InHf₂C MAX phase, +4.5% (0001) biaxial strain
functional: PET-MAD-S 1.6 (machine-learned potential)
strain energy: 53.43 meV/atom
average in-plane stress (tensile positive): 10.50 GPa

Ag3AuCu2Sn2 (Amm2), -1.5% biaxial strain in the (001) plane
functional: DFT (PBEsol)
remark: doubtful
strain energy: 2.226 meV/atom